First-principles data

L10 TiGa by AM05 -> density of states within about 0.2 eV of the Fermi energy 0.716 states/eV per atom, mean Fermi speed 4.174 10⁵ m/s
Sn2Si3CGe4(010) [Imm2], 6.0 Å slab by PBE -> density of states within about 0.2 eV of the Fermi energy 0.402 states/eV per atom
CoPdNi(110) [I4mm], 7.3 Å slab by PBE -> density of states within about 0.2 eV of the Fermi energy 1.199 states/eV per atom, spin polarisation in the vicinity of the Fermi level -76.17 %, maximum atom-resolved spin moment 2.016 μB
CoCu(11-20) [P-6m2], 4.9 Å slab by PBEsol -> density of states within about 0.2 eV of the Fermi energy 1.105 states/eV per atom, spin polarisation in the vicinity of the Fermi level -70.52 %, maximum atom-resolved spin moment 1.833 μB
ordered FeSe0.5Te0.5(11-20) [P-6m2], 3.9 Å slab by PBEsol -> density of states within about 0.2 eV of the Fermi energy 1.436 states/eV per atom, spin polarisation in the vicinity of the Fermi level -47.61 %, maximum atom-resolved spin moment 1.369 μB
PdZnAl4 [I422], (100) surface, 12.4 Å film by WC (remark: doubtful) -> density of states within about 0.2 eV of the Fermi energy 0.397 states/eV per atom
nickel disilicide(111) [Fm-3m], 18.7 Å slab by LDA -> density of states within about 0.2 eV of the Fermi energy 0.310 states/eV per atom
WMo [Cmmm], (100) surface, 9.4 Å film by PW91 -> density of states within about 0.2 eV of the Fermi energy 0.959 states/eV per atom